Computed values

We ran r2SCAN+D3(BJ) on the (0 1 0) surface of Cs2PdAuO4 (cesium palladium gold oxide) [Amm2] (film thickness 13.0 Å) and found that its work function φ is 3.73 eV.